## 4H-SiC (P63mc), Y on C's site, 4H polytype, quasi-cubic (k) C site, charge +2, 1 unpaired electron, Y relaxed off the site
HSE06 (partly with r2SCAN force constants) + T-matrix results
remark: not checked against measurements; the defect's scattering is probably a little low; a charged defect's resonance can depend on the cell's size; leaves out scattering by the defect's spin or reorientation; from a small supercell, whose images affect the defect strongly
frequency of the lowest phonon-scattering resonance, sharp or broad, determined from scattering phase shifts: 2.8 THz